First-principles data

With HSE06, we obtain for Ag2TeO3 in P21/c a calculated lowest direct bandgap of 3.29 eV and a calculated E_g^SOC of 3.09 eV.
Calculations on diopside (CaMgSi2O6) in C2/c with HSEsol yield a calculated lowest direct bandgap of 7.02 eV, a density of 3.33 g/cm^3 and an energy above the convex hull of competing phases of -14 meV atom⁻¹. In experiments on it, the density is 3.277 g/cm³ (diopside, single crystal, 298 K, X-ray density).